{"compound": "TbFeC", "space_group": "P42/mmc, #131", "method": "DFT (r2SCAN)", "remark": "4f moments left out", "largest atomic moment [μB]": 2.02, "magnetisation [T]": 0.00, "size of the spin polarisation at Fermi level [%]": 0.00, "lead of parallel spins over the best other order [meV per magnetic atom]": -189.4}